LiTh2Si2 (P4/mbm) by r2SCAN meta-GGA => mean Bader basin volume (Li) 3.9 Å³, mean Bader basin volume (Th) 29.2 Å³, mean Bader basin volume (Si) 27.5 Å³